formula	symmetry	functional	result
cubic TiTa₂Nb	Fm3̄m	DFT (r2SCAN)	J_s 0.20 T; spin polarization at E_F 0.0 %
monoclinic KCuRhBr₆	C2	r2SCAN+U+rVV10	J_s 0.044 T
triclinic FeCr₃(PO₄)₆	P1	r2SCAN+U	J_s 0.22 T; spin polarization at E_F 100 %
Ba8Ni2Cu	C2/m	DFT (r2SCAN)	J_s 0.012 T; spin polarization at E_F 4 %
Na3CeY2Se6	C2/m	r2SCAN+rVV10	J_s 0.037 T
tetragonal CsMnRhAs₂	I4̄m2	DFT (r2SCAN)	J_s 0.19 T; spin polarization at E_F -10 %
K2IrBr6	C2/m	r2SCAN+rVV10	J_s 0.045 T; spin polarization at E_F -99 %
monoclinic Ti₈Bi₂Te	C2/m	DFT (r2SCAN)	J_s 0.10 T; spin polarization at E_F 11 %